First-principles data

Compound & Case & Method & Remark & Result \\
\hline
Cu2O(100) with 5.6 bridging OH per nm² (a model of copper's native oxide) & reaction Hf(NMe2)4 → Hf(NMe2)3* + NMe2* (Hf(NMe2)4 = tetrakis(dimethylamido)hafnium) at a full inhibitor layer of 3-hexyne (bound by hexyne + H* → C6H11*; 2.8 per nm²), less one molecule per cell,, 1.43 nm² cell & rev-vdW-DF2//r²SCAN+rVV10 & not checked against measurements; a product has no bond to the surface, and might desorb & ΔE$_{r}$ for forming the adsorbed products from the non-interacting reactants -0.59 eV \\
the reaction Al(acac)(CH3)* → Al(acac)* + CH3* on Rh(111) & acac: acetylacetonate & rev-vdW-DF2 & this method puts whole depositions too far uphill & reaction energy at infinite separation of the adsorbed species 0.34 eV \\
Si0.5Ge0.5(100)-(2×1), with one F on each dimer atom & etch step (*Si)2GeF2 + F(g) → (*Si)GeF3 + *Si• (F• breaking the Ge-Si back bond, from the Ge side; once the site has reacted with 1 F2), at a site where one Ge atom starts bonded to F at 1.72, F at 1.77, Si at 2.39, Si at 2.40 Å, 1.22 nm² cell & HSE06-D3(BJ)//r²SCAN+rVV10 & not checked against measurements; one random arrangement of the alloy; the path was followed in a higher electronic state & ΔE from the separated reactants to the product -2.83 eV \\
elementary step Ta(NH)Cl* → TaNCl* + H* on the N-terminated (10$\bar{1}$1) surface of ε-phase TaN & - & RPBE//rev-vdW-DF2 & this method puts whole depositions too far uphill & reaction energy at infinite separation of the adsorbed species -0.52 eV \\
W(110) with 0.9 Br/nm² on the terrace & etch step *WBr3 + *Br → WBr4(g) (the W is an adatom, and takes Br from the terrace), simulation cell with a 1.13 nm² cross-section parallel to the surface & RPBE//r²SCAN+rVV10 & not checked against measurements; the initial surface has a lower form; the open-shell product is less sure & reaction energy with the separated products as the final state 3.86 eV \\
reaction Ru(cymene)* → Ru* + cymene* on Ru(10-15) & cymene: p-cymene & optB88-vdW//rev-vdW-DF2 & this method puts whole depositions too far uphill & reaction energy at infinite separation of the adsorbed species 0.19 eV \\
the reaction Si(CH3)2(N(C(CH3)(NCH3))(CH3))* → Si(CH3)(N(C(CH3)(NCH3))(CH3))* + CH3* on Ni(111) & - & optB88-vdW//rev-vdW-DF2 & not checked against measurements & reaction energy at infinite separation of the adsorbed species 0.15 eV \\
the reaction CH3CH2CH3* → CH3CH2CH2* + H* on Al-terminated θ-CuAl2(001) & - & optB88-vdW//rev-vdW-DF2 & not checked against measurements & reaction energy at infinite separation of the adsorbed species 0.21 eV \\
hydroxylated monoclinic ZrO2(-111), with 4.5 bridging OH per nm², carrying the product of O-H* + Ru(tmm)(CO)3 → O-Ru(CO)3(tmm·H)* & reaction Ru(CO)3(tmm·H)* + H2 → Ru(CO)2(tmm·H)(H2)* + CO, cell footprint 1.33 nm² & HSE06-D3(BJ)//r²SCAN+rVV10 & not checked against measurements & ΔE$_{r}$ for forming the adsorbed products from the non-interacting reactants 0.53 eV; E(separated products) − E(separated reactants) 0.96 eV; by-product desorption energy 0.44 eV \\
SiIOH* ⟶ OH* + SiI* dissociation on the mixed Ru/Si-terminated (110) facet of RuSi (CsCl type) & - & rev-vdW-DF2 & not checked against measurements & reaction energy at infinite separation of the adsorbed species 0.73 eV \\
surface reaction Al(CH$_{3}$)(ads) + H(ads) → Al(ads) + CH$_{4}$(ads) on Cu(111) & - & optB88-vdW//rev-vdW-DF2 & this method puts whole depositions too far uphill & reaction energy at infinite separation of the adsorbed species 0.36 eV \\
non-crystalline HfO$_{2}$ with 6.7 surface OH groups per square nanometer & reaction O-H* + SiMe3(NHSiMe3) → O-SiMe3* + SiMe3(NH2) (SiMe3(NHSiMe3) = hexamethyldisilazane), cell footprint 1.19 nm² & r²SCAN+rVV10 & not checked against measurements; one patch of a glass that a learned potential made & ΔE$_{r}$ for forming the adsorbed products from the non-interacting reactants -1.60 eV; E(separated products) − E(separated reactants) -0.65 eV; by-product desorption energy 0.96 eV \\
CH$_{2}$NH$_{2}$* → CH$_{2}$NH* + H* on the Mo/N-terminated β-Mo$_{2}$N(001) surface & - & optB88-vdW//rev-vdW-DF2 & not checked against measurements; the program warned about an electronic state & reaction energy at infinite separation of the adsorbed species -0.42 eV \\
bare TiN(100) surface & reaction [C2H2N3]* + Ru(tmm)(CO)3 → [C2H2N3]Ru(tmm)(CO)2* + CO (Ru(tmm)(CO)3 = tricarbonyl(trimethylenemethane)ruthenium) at a full inhibitor layer of 1,2,4-triazole (bound by triazole → C2H2N3* + ½ H2; 5.6 per nm²), cell footprint 1.78 nm² & rev-vdW-DF2//r²SCAN+rVV10 & not checked against measurements & ΔE$_{r}$ for forming the adsorbed products from the non-interacting reactants 0.20 eV; E(separated products) − E(separated reactants) 0.45 eV \\
amorphous phase of Ta$_{2}$O$_{5}$ & reaction Ta-O + HF → Ta-F + H-O of one molecule with one Ta-O bond, min. found across such bonds & rev-vdW-DF2 on r²SCAN+rVV10 geometries & the same calculation in r2SCAN+rVV10 missed its lab check on reaction energies; a learned potential made the glass; the search is unsure in glasses with a metal; the attacked bond doesn't fully break & reaction energy relative to the gas-phase molecule and the pristine glass (negative = exothermic) -1.13 eV \\
ScCp2Cl* + Al(CH$_{3}$)$_{2}$Cl* → ScCp2* + Al(CH$_{3}$)$_{2}$Cl$_{2}$* on the Al/Sc-terminated Al$_{3}$Sc(111) surface & - & RPBE//rev-vdW-DF2 & this method puts whole depositions too far uphill & reaction energy at infinite separation of the adsorbed species 0.71 eV \\
the reaction HCHO* → HCO* + H* on Mo/Si-terminated tetragonal MoSi2(110) & - & optB88-vdW//rev-vdW-DF2 & not checked against measurements & reaction energy at infinite separation of the adsorbed species 0.02 eV \\
otherwise uncovered silicon (001) surface with 2×1 periodicity & reaction Ge2H5* → GeH2* + GeH3* (decomposition of an adsorbed fragment; the group's GeH3 moves to a surface Si atom that is two bonds from its site, and its Ge atom bonds to a surface Si atom that is three or more bonds from its site) at the two atoms of one dimer (Si-Ge2H5 and Si-H), cell cross-section 2.36 nm² parallel to the surface & HSE06-D3(BJ)//r²SCAN+rVV10 & not checked against measurements; the surface rearranged as it relaxed & reaction energy to the product at the most stable site found -0.80 eV \\
elementary step CH$_{2}$NH* + * → CH$_{2}$N* + H* on Ir(111) & - & r²SCAN+rVV10//rev-vdW-DF2 & not checked against measurements & reaction energy at infinite separation of the adsorbed species -0.07 eV \\
Ir(CH$_{2}$CHCH$_{2}$)(CO)(ads) → Ir(CO)(ads) + CH$_{2}$CHCH$_{2}$(ads) on mixed-terminated (Al/Ir) IrAl(110) & - & r²SCAN+rVV10//rev-vdW-DF2 & this method puts whole depositions too far uphill & reaction energy at infinite separation of the adsorbed species 0.45 eV \\
non-crystalline Al$_{2}$O$_{3}$ with 7.2 surface OH groups per square nanometer & reaction O-H* + MoCp2H2 → O-MoH2(C5H5)* + CpH (MoCp2H2 = bis(cyclopentadienyl)dihydridomolybdenum) at a full inhibitor layer of acetylacetone (enol) (bound by Hacac + OH* → C5H7O2* + H2O; 3.6 per nm²), less one molecule per cell,, cell footprint 1.11 nm² & HSE06-D3(BJ)//r²SCAN+rVV10 & not checked against measurements; one patch of a glass that a learned potential made; the slab has a lower form & ΔE$_{r}$ for forming the adsorbed products from the non-interacting reactants 2.16 eV \\
the reaction CH3CCHCCH3* → CH3CCHCCH2* + H* on Al/Ni-terminated NiAl(110) & - & RPBE//rev-vdW-DF2 & not checked against measurements & reaction energy at infinite separation of the adsorbed species -0.01 eV \\
a-Si$_{2}$N$_{2}$O surface with 1.7 NH$_{2}$ nm⁻², 3.4 OH nm⁻² and 3.4 NH nm⁻² & reaction N-H* + GeCl4 → N-GeCl3* + HCl, cell footprint 1.18 nm² & HSE06-D3(BJ)//r²SCAN+rVV10 & not checked against measurements; its edge-sharing tetrahedra may be unusually reactive; one patch of a glass that a learned potential made; the slab has a lower form & ΔE$_{r}$ for forming the adsorbed products from the non-interacting reactants -0.51 eV; E(separated products) − E(separated reactants) -0.08 eV; by-product desorption energy 0.43 eV \\
CO* → C* + O* on the Si-terminated (111) surface of CoSi$_{2}$ & - & rev-vdW-DF2 & not checked against measurements; the surface itself rearranges & reaction energy at infinite separation of the adsorbed species 1.48 eV \\